First-principles data

We ran r2SCAN with HSE06 band edges on a K-on-Ba substitution (K_Ba) in Ba₄PtTi₂O₁₀ (space group Cmce, orthorhombic) (site 8f at 0 0.23 0.1) (remark: further charges may be stable) and found that its ZPL position for electron capture by a center of charge 0 is 2.95 eV, its Franck–Condon relaxation energy on electron trapping by the 0 charge state is 0.77 eV, its ⟨ħω⟩ (e⁻ capture, initial q = 0) is 69 meV, its lower limit of the Huang-Rhys parameter for electron capture at q = 0 is 11.1, its classical CC-diagram barrier to nonradiative electron trapping by a defect of charge 0 is 1.56 eV and its photoluminescence peak energy for radiative recombination of a conduction-band electron with the defect in charge state 0 is 2.18 eV.
We ran r2SCAN+rVV10 on a BaPdSb(10-10) slab (space group P-6m2, hexagonal) (Pd termination above Sb and, on the other side, Ba termination above Sb) and found that its average surface energy of the two slab faces is 1.02 J/m² and its directionally averaged mean tensile surface stress f is -0.2 N/m.
We ran r²SCAN on a neutral Te vacancy (V_Te) in Nb₅Te₄ (space group I4/m, tetragonal) (Te-rich) and found that its unrelaxed formation energy E_f is 3.44 eV and its total moment difference (final − initial) is 0.0 Bohr magnetons.
We ran r2SCAN on a learned potential's paths on Zn vacancy diffusion in TaZn₂ (space group P6₃/mmc, hexagonal) (path: the easiest that leads in all three directions) and found that its migration energy for three-dimensional diffusion is 0.75 eV.
When interstitial H (Hᵢ) in BaAl(BO₃)F₂ (space group P-62c, hexagonal) is calculated with r2SCAN with HSE06 band edges, the trap level E_t − E_v (+/−) is 4.85 eV and the trap depth E_c − E_t (+/−) is 3.45 eV.
We ran r2SCAN+rVV10 with HSE06 band edges on a Zn vacancy (V_Zn) in CaZn₂Sb₂ (space group P-3m1, trigonal) (in the growth that favours it most) and found that its formation energy for E_F in the middle of the band gap is 0.15 eV.
When an orthorhombic LaTaO₄(110) slab (O termination above La, from the bulk band edges) is calculated with r²SCAN, the conduction band minimum below the vacuum level is 2.13 eV.
We ran r²SCAN on a Co₃GaGe₂(10-11) slab (space group P6/mmm, hexagonal) (half a plane of CoGa termination above Ge) and found that its tensile surface stress τ averaged over in-plane directions is 1.0 N/m.